Calculated properties

Sn4Hg6Na3F23 (P1) was studied in r2SCAN with independent particles and HSE06's gap, where absorption reaches 1 per μm (remark: by direct transitions alone, 0.14 eV above the indirect gap), where its photon energy at which absorption reaches 1 per μm equals 3.37 eV.
Within GGA-PBEsol, ytterbium disilicide (P6/mmm) is found to have a thermodynamic critical field at 0 K of 0 mT.